First-principles data

Calculations on In3AlAs2Sb2 (P-4m2) with DFT-LDA yield a formation energy from the elements of -0.16 eV/atom.

Calculations on PbTiSe3 (Pm-3m) with sX-LDA yield a calculated bandgap energy of 0.00 eV.

Calculations on NbPd3Zn2 intermetallic (P4/mmm, #123) with LAK (remark: doubtful: it includes the strain energy of another functional's geometry) yield a formation energy from the elements of -0.40 eV/atom.

Calculations on RhBaO6I (P312, #149) (at 5 GPa) with TASK yield a calculated minimum direct energy gap of 2.582 eV.

With r2SCAN meta-GGA, we obtain for strontium rhenium fluoride (SrReF6) (R-3m, #166) a total magnetic moment per atom of 0.38 μ_B/atom.

Calculations on strontium gold arsenide (SrAuAs) (P63/mmc, #194) with r2SCAN+rVV10 (remark: doubtful: it includes the strain energy of another functional's geometry) yield a formation energy from the elements of -1.06 eV/atom.

With SevenNet-0 (machine-learned potential), we obtain for Ni3AgCuIn3 (Pmm2) (remark: doubtful: it relaxed to a cell whose proportions differ from the given one's by over 8%; without LO-TO splitting) a highest-frequency Γ mode without LO–TO splitting of 225 cm^-1.

With GGA-PBEsol, we obtain for CdAg2SiS2Se2 (C2, #5) (+1.6% biaxial strain in the (001) plane) a photon energy at which the absorption coefficient reaches 10 μm⁻¹ of 2.247 eV, a reflectivity at 589 nm of 27.52 %, a n at 589 nm of 3.156, an imaginary part of the refractive index at 589 nm of 0.381, a n at 193 nm of 2.135 and an imaginary part of the refractive index at 193 nm of 1.816.